{"formula": "Cl-terminated Si(100)-(2×1) (one Cl per dimer atom)", "case": "one impact of a neutral 5 eV Cl atom, incident along the normal, aimed at a point 0.1 Å from the highest Si atom, on a line that passes 0.75 Å from Cl 1.9 Å above the top and 0.10 Å from Si at the top, slab at 0 K, depths below the host's highest atom, negative above it", "xc": "r2SCAN molecular dynamics", "remark": "one trajectory, not a mean", "projectile dNN (t = 1.3 fs) [Å]": 3.71, "projectile dNN (t = 13.1 fs) [Å]": 3.10, "projectile dNN (t = 24.9 fs) [Å]": 2.50, "projectile dNN (t = 37.4 fs) [Å]": 1.96, "projectile dNN (t = 44.2 fs) [Å]": 1.85, "projectile dNN (t = 60 fs) [Å]": 2.32}
{"formula": "rearranged form of amorphous SiO2 with F", "case": "one impact of a neutral 15 eV Ar atom, incident along the normal, aimed at a point 0.1 Å from the highest Si atom, on a line that passes 0.89 Å from F 0.8 Å above the top and 0.10 Å from Si 0.4 Å below the top, slab at 0 K, depths below the host's highest atom, negative above it", "xc": "r2SCAN molecular dynamics", "remark": "one trajectory, not a mean; a learned potential made the glass", "projectile dNN (t = 89.9 fs) [Å]": 3.02, "projectile dNN (t = 110.9 fs) [Å]": 3.44}